DFT results

At the PBE+D3(BJ) level, Se₂S (space group C2) shows a maximum phonon frequency at Γ (simulation cell) of 305.1 cm-1 and an alloy formation energy referenced to the P3121 phases of selenium and sulfur of 27.19 meV atom⁻¹.
According to revPBE+D3(BJ), Cd₄Se₃S (space group P4̄3m) has a maximum phonon frequency at Γ (simulation cell) of 263.2 cm-1 and an energy relative to the composition-weighted average of CdSe and CdS in their F4̄3m forms of 3.544 meV atom⁻¹.
At the rigid-ion Morse (force field) level, Zr₂SnGeO₈ (space group I4̄2m) shows a maximum phonon frequency at Γ (simulation cell) of 884.0 cm-1.
At the PBEsol level, scheelite-type lead tungstate (space group I4₁/a) shows a maximum phonon frequency at Γ (simulation cell) of 894.6 cm-1.
According to SevenNet-0 (machine-learned potential), CsRbLiInCl₆ (space group R3m) has a maximum phonon frequency at Γ (simulation cell) of 289.5 cm-1 and an energy relative to the composition-weighted average of Cs₂LiInCl₆ and Rb₂LiInCl₆ in their R3̄m forms of 1.183 meV atom⁻¹.
According to PBEsol, ZnCdTe₂ (space group P4̄m2) has a maximum phonon frequency at Γ (simulation cell) of 173.6 cm-1 and an energy relative to the composition-weighted average of CdTe and ZnTe in their F4̄3m forms of 10.28 meV atom⁻¹.
According to PET-OMAD-S (machine-learned potential), Ga2B4N3P3 (space group Cm) has a maximum phonon frequency at Γ (simulation cell) of 1373 cm-1.
According to CHGNet 0.3.0 (machine-learned potential), ScLa₂FeO₆ (space group R3̄) (remark: not the ground state) has a maximum phonon frequency at Γ (simulation cell) of 707.0 cm-1.
At the PBE level, AlGaP2 (space group P-4m2) shows a maximum phonon frequency at Γ (simulation cell) of 423.8 cm-1 and an energy relative to the composition-weighted average of AlP and GaP in their F4̄3m forms of 2.082 meV atom⁻¹.
According to GFN1-xTB (tight binding), cubic aluminum arsenide has a maximum phonon frequency at Γ (simulation cell) of 352.6 cm-1.
At the PBEsol level, WTeMo₂O₁₂ (space group P4) shows a maximum phonon frequency at Γ (simulation cell) of 1040 cm-1.
At the SevenNet-0 (machine-learned potential) level, PdCo₅NiAgIn₄ (space group Pmm2) shows a maximum phonon frequency at Γ (simulation cell) of 246.5 cm-1.
According to PBE+U+D3(BJ), Zn₄Te₃S (space group P4̄3m) has a maximum phonon frequency at Γ (simulation cell) of 263.0 cm-1 and an energy relative to the composition-weighted average of ZnTe and ZnS in their F4̄3m forms of 40.70 meV atom⁻¹.
At the PET-MAD-S 1.6+D3(BJ) (machine-learned potential) level, BaSr₃H₆N₂Se₁₂ (space group P6̄) shows a maximum phonon frequency at Γ (simulation cell) of 2375 cm-1.
According to r²SCAN, a 2D sheet of In₃AlGa₂Se₆ has a maximum phonon frequency at Γ (simulation cell) of 353.0 cm-1.
According to PBE, MgAl2TiN4 (space group P-6m2) has a maximum phonon frequency at Γ (simulation cell) of 767.0 cm-1.
At the MACE-MPA-0+D3(BJ) (machine-learned potential) level, Na₃S₂O (space group P3) shows a maximum phonon frequency at Γ (simulation cell) of 654.2 cm-1 and an energy relative to the composition-weighted average of NaO and NaS in their P6̄2m forms of -50.07 meV atom⁻¹.
According to PBEsol, Ca2SeO (space group P4/mmm) has a maximum phonon frequency at Γ (simulation cell) of 327.8 cm-1.
At the PET-OMat-S (machine-learned potential) level, Cs2PbGeI4Br2 (space group I4/mmm) shows a maximum phonon frequency at Γ (simulation cell) of 139.2 cm-1.
According to r²SCAN, Mg₂TiGeO₆ (space group R3) has a maximum phonon frequency at Γ (simulation cell) of 711.2 cm-1.
According to PBEsol, BaPbHfZrO₆ (space group Pmmm) has a maximum phonon frequency at Γ (simulation cell) of 794.9 cm-1.
According to rigid-ion Morse (force field), MgZnO₂ (space group P4/mmm) has a maximum phonon frequency at Γ (simulation cell) of 661.3 cm-1 and an energy relative to the composition-weighted average of MgO and ZnO in their Fm3̄m forms of 3.407 meV atom⁻¹.
According to SevenNet-0 (machine-learned potential), AlGa₃O₆ (space group R3) has a maximum phonon frequency at Γ (simulation cell) of 663.0 cm-1 and an energy relative to the composition-weighted average of Al₂O₃ and Ga₂O₃ in their R3̄c forms of 2.525 meV atom⁻¹.
At the PET-OMat-S (machine-learned potential) level, Hf₂GeSi₃N₈ (space group Pm) shows a maximum phonon frequency at Γ (simulation cell) of 984.7 cm-1.